Simulation summary

InBPSb [P3m1] by PBE => shear modulus (VRH average) 45.14 GPa, E_VRH 111.3 GPa, elastic tensor component C11 134.0 GPa, elastic tensor component C12 37.34 GPa, elastic tensor component C13 24.71 GPa